DFT results

At the HSE06 level, ilmenite-type MgGeO3 (R-3) shows a formation energy per atom of -2.20 eV atom⁻¹. When MgGeO3 (phase not stated) is measured, the formation enthalpy is -2.5046 eV/atom (298 K).
According to mBEEF, lithium orthoniobate (#31) (remark: doubtful: it includes the strain energy of another functional's geometry) has a formation energy per atom of -2.73 eV atom⁻¹.
At the PBEsol level, ordered Ba0.5Sr0.5S6 (#5) shows a formation energy per atom of -0.56 eV atom⁻¹.
At the PET-MAD-S 1.6 (machine-learned potential) level, ordered MgS0.2Te0.8 (#44) shows a formation energy per atom of -1.18 eV atom⁻¹.
At the HSE06 level, Rb2ReCl6 (#225) (remark: not the ground state) shows a formation energy per atom of -1.49 eV atom⁻¹.
At the HSE06 level, Pd2CuIn (#156) (remark: doubtful: it includes the strain energy of another functional's geometry) shows a formation energy per atom of -0.12 eV atom⁻¹.
According to HSE06+D3(BJ), TaCr2S6 (P-31m) (remark: doubtful: it includes the strain energy of another functional's geometry) has a formation energy per atom of -1.00 eV atom⁻¹.
According to PBEsol, Sc4PdNi3 (#166) has a formation energy per atom of -0.59 eV atom⁻¹.